First-principles data

| crystal | system | functional | remark | gas-phase electronic part of the Gibbs energy barrier at 25 °C [kJ/mol] | continuum solvation part of the Gibbs energy barrier at 25 °C [kJ/mol] | zero-point part of the Gibbs energy barrier at 25 °C [kJ/mol] | thermal enthalpy part of the Gibbs energy barrier at 25 °C [kJ/mol] | entropic (-TΔS) part of the Gibbs energy barrier at 25 °C [kJ/mol] |
|---|---|---|---|---|---|---|---|---|
| Si–N bond cleavage in water of the SiON model cluster Si(OSiH3)3–NHSiH3 by OH⁻ accompanied by N(CH3)4⁺ | explicit solvation by 3 extra waters, 1 molar etchant in preassociated form, associative channel | ωB97M-V/SMD//B3LYP-D4 | this method missed its lab check; ωB97M-V's Si-N barriers are far below those from measured etch rates | 21.5 | 42.1 | -13.0 | -0.9 | 1.9 |
| the aqueous cleavage of the Si-Ge bond of SiH2-Ge on an edge of a ten-atom cage cut from silicon and capped with H, as on a (100) face, with Si elsewhere (a cluster model of SiGe) by HF2⁻ | 3 further explicit waters, etchant at 1 mol/L, associative path | ωB97M-V/SMD//B3LYP-D4 | this method missed its lab check; rough, as its top isn't a saddle; ωB97M-V's barriers for Ge and SiGe are far above those from measured etch rates | -70.9 | 89.8 | 2.4 | 4.6 | 44.1 |
| Si-O bond cleavage in Si(CH2CH2CF3)(OH)2-OSiH3 by HF2⁻ in water (cluster model of a low-k film or silane monolayer) | 3 added explicit waters, c(etchant) = 1 mol/L, along the associative path | ωB97M-V/SMD//B3LYP-D4 | this method missed its lab check | -103.8 | 84.0 | 14.3 | -0.6 | 58.2 |
| SiH2(SiH3)-SiH3 + HO2⁻ reaction in water (Si–Si bond oxidation, silicon cluster model) | stepwise oxidation mechanism, 2 additional explicit waters, etchant concentration 1 mol/L | ωB97M-V/SMD//B3LYP-D4 | this method missed its lab check | -84.9 | 83.2 | 7.6 | -1.2 | 53.0 |
| the aqueous cleavage of the Si-N bond of Si(NHSiH3)(OH)2-NHSiH3 (a cluster model of silicon nitride) by H2PO4⁻ | 3 further explicit waters, etchant at 1 mol/L, associative path | ωB97M-V/SMD//B3LYP-D4 | this method missed its lab check; ωB97M-V's Si-N barriers are far below those from measured etch rates | -118.6 | 98.6 | 15.2 | -3.6 | 64.3 |
| the aqueous cleavage of the Si-Sb bond of SiF3-SbH2 (a cluster model of antimony-doped silicon) by HF2⁻ | 3 further explicit waters, etchant at 1 mol/L, associative path | ωB97M-V/SMD//B3LYP-D4 | this method missed its lab check | -84.1 | 50.4 | 8.4 | 2.9 | 47.9 |
| the aqueous cleavage of the Si-C bond of Si(OH)3-CH3 (a cluster model of a low-k organosilicate) by HF | 2 further explicit waters, etchant at 1 mol/L, associative path | ωB97M-V/SMD//B3LYP-D4 | this method missed its lab check | 58.1 | 48.5 | 6.9 | -4.7 | 58.9 |
| the aqueous cleavage of the Si-N bond of SiCl(OH)2-NHSiH3 (a cluster model of nitride with leftover Cl) by water (helped by NH3) | 3 further explicit waters, etchant at 1 mol/L, associative path | ωB97M-V/SMD//B3LYP-D4 | this method missed its lab check; ωB97M-V's Si-N barriers are far below those from measured etch rates | -6.4 | -4.2 | 11.6 | -7.5 | 71.5 |